Calculated properties

Fe4CoAl intermetallic (space group P4/mmm), (101) face, 10.7 Å slab by r²SCAN -> DOS within ~0.2 eV of EF 0.546 states/eV per atom, spin polarization near the Fermi level -46.63 %, maximum local spin moment 3.154 Bohr magnetons
Mg3Ag3Zn2 intermetallic (space group Immm) by PET-OMat-S (machine-learned potential) (remark: without LO-TO splitting) -> ω_max(Γ) 254 cm^-1
Sc2CoAl3 intermetallic (space group P6_3/mmc) by EV93 -> DOS within ~0.4 eV of EF 0.716 states/eV per atom
lithium copper titanium telluride LiCu3TiTe4 (space group P-43m), neutral Li antisite on the Ti site (Li_Ti), 36-site supercell, all Δμ = 0 relative to the elemental phases by HSE (remark: doubtful: it includes the strain energy of another functional's geometry) -> ΔEf 3.22 eV
Ba6Ag5Ga intermetallic (space group C2/m) by HSE -> DOS within ~0.4 eV of EF 0.686 states/eV per atom
cobalt nickel oxide Co3NiO8 (space group R-3m), neutral Ni antisite on the Co site (Ni_Co), calculated in a cell of 24 atoms by HSE -> DOS within ~0.4 eV of EF 0.000 states/eV per atom, net spin magnetisation per cell 5 Bohr magnetons, maximum local spin moment 1.084 Bohr magnetons
Cd6HgS3Te4 (space group R3m), neutral S antisite on the Te site (S_Te) (site 3 of 4), calculated in a cell of 42 atoms by HSE -> calculated largest Eg near the Fermi energy 0.489 eV, calculated highest occupied to lowest unoccupied eigenvalue gap 0.489 eV
ordered AlAs0.125P0.375Sb0.5 (space group C2) by SevenNet-0 (machine-learned potential) -> polycrystalline longitudinal sound velocity 5.364 km/s, isotropic aggregate VS 2.697 km/s, θD from the mean sound velocity 307.3 K